First-principles data

Calculations on the gas-phase reaction HfCpCl3 + cyclo[OSiH2OSiH2OSiH2] → Hf(OSiH2OSiH2OSiH2Cl)CpCl2 (second reactant: a molecular model of a siloxane ring of three Si; surface modeled: silica) with ωB97M-V//ωB97X-D3(BJ) (remark: not checked against measurements) yield an enthalpy of activation at 298 K (singlet pathway, from separated reactants) of 47.5 kJ/mol.
With r2SCAN-D4//PBE0-D3(BJ), we obtain for the gas-phase reaction ZrCl3(NEtMe) → ZrHCl3 + MeN=CHMe (remark: not checked against measurements; the saddle lies below the separated products) a ΔH^‡(298 K), single step of 161.6 kJ/mol.
With r2SCAN-D4//ωB97X-D3(BJ), we obtain for the gas-phase reaction CoCp(CO) + cyclo[NHSiH2NHSiH2] → CoH(cyclo[NSiH2NHSiH2])Cp(CO) (second reactant: a molecular model of a silazane ring of two Si; surface modeled: silicon nitride) (remark: not checked against measurements; a structure keeps a stray imaginary mode) an enthalpy of activation at 298 K (singlet pathway, from separated reactants) of 24.4 kJ/mol.
Calculations on the gas-phase oxidative addition Ru(C2H5)Cp(CO) + SiH2Cl2 → Ru(SiH2Cl)(C2H5)CpCl(CO) with r2SCAN-D4//ωB97X-D3(BJ) (remark: the same calculation in ωB97M-V missed its lab check on activation energies; part of the path wasn't followed, so the barrier may be higher) yield an enthalpy of activation at 298 K (singlet pathway, from separated reactants) of 6.7 kJ/mol.
Calculations on the reaction of BBr<sub>3</sub> with HI to form BBr<sub>2</sub>I and HBr in the gas phase with PBE0-D3(BJ)//ωB97X-D3(BJ) (remark: the same calculation in ωB97M-V missed its lab check on activation energies) yield an enthalpy of activation at 298 K (singlet pathway, from separated reactants) of 69.3 kJ/mol.
Calculations on the gas-phase reaction Mn(EtCp)2 + NH3 → Mn(EtCp)(NH2) + EtCpH with ωB97M-V//PBE0-D3(BJ) (remark: not checked against measurements; the functionals disagree widely; a ground state's spin is unsure; the products need a change of spin; the barrier from the reactants' complex may be much higher) yield an enthalpy of activation at 298 K (one step, relative to separated reactants) of 200.9 kJ/mol, a one-step free-energy barrier at T = 298 K and p = 1 bar, measured from the isolated reactants of 243 kJ/mol, a one-step free-energy barrier at T = 500 K and p = 1 bar, measured from the isolated reactants of 274 kJ/mol and a one-step free-energy barrier at T = 700 K and p = 1 bar, measured from the isolated reactants of 304 kJ/mol.
Calculations on the gas-phase protolysis WO2Cl2 + HI → WO2ClI + HCl with PBE0-D3(BJ)//ωB97X-D3(BJ) (remark: the same calculation in ωB97M-V missed its lab check on activation energies) yield an enthalpy of activation at 298 K (singlet pathway, from separated reactants) of 46.6 kJ/mol.
With r2SCAN+rVV10//PBE0-D3(BJ), we obtain for the gas-phase reaction SiH3N(C(CH3)(NCH(CH3)2))(CH(CH3)2) → CH3CH(CH3)NC(CH3)NC(CH3)CH3 + SiH4 (remark: the same calculation in ωB97M-V missed its lab check on main-group barriers) a ΔH‡_298 (single step) of 204.1 kJ/mol.
With ωB97M-V//ωB97X-D3(BJ), we obtain for the gas-phase reaction Si(CH3)3(N(CH3)2) + SiH3OH → Si(CH3)3(OSiH3) + HN(CH3)2 (second reactant: a molecular model of a lone silanol, in its smallest model; surface modeled: silica) (remark: not checked against measurements) an enthalpy of activation at 298 K (singlet pathway, from separated reactants) of 40.8 kJ/mol.
With r2SCAN-D4//ωB97X-D3(BJ), we obtain for the gas-phase oxidative addition Ir(EtCp) + HI → IrH(EtCp)I (remark: the same calculation in ωB97M-V missed its lab check on activation energies; strong spin-orbit coupling is left out) an activation enthalpy ΔH‡ at 298 K for the triplet pathway from isolated reactants of -104.5 kJ/mol.
With r2SCAN-D4//PBE0-D3(BJ), we obtain for the gas-phase reaction SbH2(NCO) → SbH + HNCO (remark: not checked against measurements; the products need a change of spin) a ΔH^‡(298 K), single step of 186.3 kJ/mol.
Calculations on the gas-phase reaction Al(iPr-amd)(C2H5)2 → Al(CH3CH(CH3)NC(CH2)NCH(CH3)CH3)(C2H5) + C2H6 (iPr-amd: N,N'-diisopropylacetamidinate) with r2SCAN+rVV10//PBE0-D3(BJ) (remark: the same calculation in ωB97M-V missed its lab check on main-group barriers) yield a ΔH‡_298 (single step) of 232.9 kJ/mol.